{"compound": "tetragonal Mn2YBaO5", "space_group": "P4/mmm", "method": "r2SCAN+U", "Drude plasma energy ħΩ_p [eV]": 2.67, "root-mean-square Fermi velocity [×10⁵ m/s]": 6.55, "ρ_0 × λ [×10⁻¹⁶ Ω m²]": 45.2, "minimum unscreened plasma frequency [eV]": 0.03, "highest plasma frequency ω_p in any direction [eV]": 3.27, "resistivity × MFP along the best axis [×10⁻¹⁶ Ω m²]": 30.1}
{"compound": "orthorhombic ZrHfAs2Se2", "space_group": "Imm2", "method": "DFT-r2SCAN", "Drude plasma energy ħΩ_p [eV]": 1.41, "root-mean-square Fermi velocity [×10⁵ m/s]": 3.50, "ρ_0 × λ [×10⁻¹⁶ Ω m²]": 99.3, "minimum unscreened plasma frequency [eV]": 0.77, "highest plasma frequency ω_p in any direction [eV]": 2.15, "resistivity × MFP along the best axis [×10⁻¹⁶ Ω m²]": 46.4}
{"compound": "Mg6Zn5In", "space_group": "P2/m", "method": "DFT-r2SCAN", "Drude plasma energy ħΩ_p [eV]": 8.23, "root-mean-square Fermi velocity [×10⁵ m/s]": 12.6, "ρ_0 × λ [×10⁻¹⁶ Ω m²]": 9.51, "minimum unscreened plasma frequency [eV]": 8.04, "highest plasma frequency ω_p in any direction [eV]": 8.39, "resistivity × MFP along the best axis [×10⁻¹⁶ Ω m²]": 9.19}
{"compound": "orthorhombic Pt3Ti", "space_group": "Pmmn", "method": "DFT-r2SCAN", "Drude plasma energy ħΩ_p [eV]": 3.09, "root-mean-square Fermi velocity [×10⁵ m/s]": 3.83, "ρ_0 × λ [×10⁻¹⁶ Ω m²]": 22.0, "minimum unscreened plasma frequency [eV]": 2.87, "highest plasma frequency ω_p in any direction [eV]": 3.25, "resistivity × MFP along the best axis [×10⁻¹⁶ Ω m²]": 20.6}